Computed values

Calculations on the (100) face of strontium chromium nickel phosphide SrCrNiP$_2$ (space group No. 119) (thickness t = 7.6 Å) with HSE06 hybrid DFT (remark: doubtful) yield an E$_{vac}$ − E$_F$ of 3.64 eV.

Calculations on a (11-20) film of Ca2N (about 7 Å thick, with Sr for the outermost Ca) with DFT-LDA yield an E$_{vac}$ − E$_F$ of 2.31 eV.

With HSEsol, we obtain for the (110) face of Ta$_2$AuAl intermetallic (space group No. 99) (thickness t = 8.0 Å) an E$_{vac}$ − E$_F$ of 4.55 eV.

Calculations on the (10-10) face of Fe$_2$Rh$_3$Cu intermetallic (space group No. 164) (thickness t = 7.2 Å) with r2SCAN meta-GGA (remark: doubtful) yield an E$_{vac}$ − E$_F$ of 4.51 eV.

With r2SCAN meta-GGA, we obtain for the (110) face of zirconium titanium niobium nitride Zr$_2$TiNbN$_4$ (space group No. 99) (thickness t = 11.1 Å) an E$_{vac}$ − E$_F$ of 2.44 eV.

With HSE06 hybrid DFT, we obtain for the (11-20) face of SrMgCu$_2$Zn$_2$ intermetallic (space group No. 164) (thickness t = 6.4 Å) an E$_{vac}$ − E$_F$ of 3.34 eV.

Calculations on the (100) face of zirconium nickel silicide ZrNiSi$_2$ (space group No. 63) (thickness t = 9.2 Å) with r2SCAN meta-GGA yield an E$_{vac}$ − E$_F$ of 4.34 eV.

With DFT (PBEsol), we obtain for the (0001) face of Au$_4$Zn intermetallic (space group No. 166) (thickness t = 11.4 Å) (remark: doubtful) an E$_{vac}$ − E$_F$ of 5.26 eV.